DFT results

PBE run on antifluorite Li2S, +3.6% biaxial strain parallel to (110), zero out-of-plane strain finished: frequency of the lowest Γ-point optical mode (negative values denote imaginary frequencies) = 257.0 1/cm, orientationally averaged electronic relative permittivity εr,∞ = 3.844
LDA run on SeTeV, ultrathin sheet, with the lattice vectors of NbTeSe finished: frequency of the lowest Γ-point optical mode (negative values denote imaginary frequencies) = 98.84 1/cm
PET-MAD-S 1.6 (machine-learned potential) run on B2 YZn (space group #221), +1% (111) biaxial strain finished: frequency of the lowest Γ-point optical mode (negative values denote imaginary frequencies) = 136.2 1/cm
LDA run on rhombohedral MoS2, applied [0001]–[11-20] shear of +2.25% finished: frequency of the lowest Γ-point optical mode (negative values denote imaginary frequencies) = 291.0 1/cm
MACE-MPA-0 (machine-learned potential) run on AlN2P (space group #160) finished: frequency of the lowest Γ-point optical mode (negative values denote imaginary frequencies) = -421.9 1/cm
SevenNet-0 (machine-learned potential) run on Al2AsSb (space group #160) finished: frequency of the lowest Γ-point optical mode (negative values denote imaginary frequencies) = 67.51 1/cm
PBE+D3(BJ) run on Janus SnSSe (space group P3m1), at 4 GPa finished: frequency of the lowest Γ-point optical mode (negative values denote imaginary frequencies) = 156.9 1/cm
PBEsol run on AsO4Sc (space group #82), with the lattice vectors of ScPO4 finished: frequency of the lowest Γ-point optical mode (negative values denote imaginary frequencies) = 69.31 1/cm, orientationally averaged electronic relative permittivity εr,∞ = 2.489, directionally averaged long-wavelength refractive index = 1.577, signed birefringence (nε − nω) = -0.013
MACE-MPA-0 (machine-learned potential) run on O2Ti (space group #136), with the lattice vectors of SnO2 finished: frequency of the lowest Γ-point optical mode (negative values denote imaginary frequencies) = -325.1 1/cm
MACE-MPA-0 (machine-learned potential) run on GeSi (space group #6), uniaxially strained by -3% along [001] finished: frequency of the lowest Γ-point optical mode (negative values denote imaginary frequencies) = 78.19 1/cm
PET-OMAD-S (machine-learned potential) run on C2HfTa (space group #166) finished: frequency of the lowest Γ-point optical mode (negative values denote imaginary frequencies) = 124.7 1/cm
Stillinger-Weber (force field) run on Cd5S2Se8Zn5 (space group #8) finished: frequency of the lowest Γ-point optical mode (negative values denote imaginary frequencies) = 42.26 1/cm
PBEsol run on hcp Cu, +0.8% (0001) biaxial strain finished: frequency of the lowest Γ-point optical mode (negative values denote imaginary frequencies) = 115.3 1/cm
PET-OMat-S (machine-learned potential) run on BaSn2 (space group #164) finished: frequency of the lowest Γ-point optical mode (negative values denote imaginary frequencies) = 84.77 1/cm
MACE-MPA-0 (machine-learned potential) run on CrCuS4W (space group #10) finished: frequency of the lowest Γ-point optical mode (negative values denote imaginary frequencies) = -111.7 1/cm
GFN1-xTB (tight binding) run on AsIn4P3 (space group #8) finished: frequency of the lowest Γ-point optical mode (negative values denote imaginary frequencies) = 32.76 1/cm
PET-MAD-S 1.6 (machine-learned potential) run on PbSnTe2 (space group #123), uniaxially strained by +0.75% along [100] finished: frequency of the lowest Γ-point optical mode (negative values denote imaginary frequencies) = -46.75 1/cm
SevenNet-l3i5 (machine-learned potential) run on Nb2WCN2 (space group Pm) finished: frequency of the lowest Γ-point optical mode (negative values denote imaginary frequencies) = 69.00 1/cm
SevenNet-l3i5 (machine-learned potential) run on GeHfO4 (space group #65) finished: frequency of the lowest Γ-point optical mode (negative values denote imaginary frequencies) = 136.3 1/cm
MACE-MPA-0+D3(BJ) (machine-learned potential) run on ScIn3N4 (space group Pm-3m) finished: frequency of the lowest Γ-point optical mode (negative values denote imaginary frequencies) = 114.7 1/cm
PBE run on N2NbZr (space group #187) finished: frequency of the lowest Γ-point optical mode (negative values denote imaginary frequencies) = 155.1 1/cm
MACE-MPA-0+D3(BJ) (machine-learned potential) run on BiO2ScTe (space group #107) finished: frequency of the lowest Γ-point optical mode (negative values denote imaginary frequencies) = 66.59 1/cm
PET-OMAD-S (machine-learned potential) run on CN2Ti2W (space group #156) finished: frequency of the lowest Γ-point optical mode (negative values denote imaginary frequencies) = 119.7 1/cm
PBEsol run on Cd5S2Se2Te (space group I-4m2), -4.5% uniaxial strain along [001] finished: frequency of the lowest Γ-point optical mode (negative values denote imaginary frequencies) = 29.62 1/cm